First-principles data

InGa2AlN2P2 (Pm) | r²SCAN | highest zone-centre vibration of the computed cell: 523.8 cm⁻¹ | energy of mixing from Ga3AlN2P2 and In3AlN2P2 in the Amm2 structure: 15.11 meV/atom
tetragonal TiMnAl₂ (P4/mmm, no. 123) | r²SCAN | magnetic moment: 0.8 μB per atom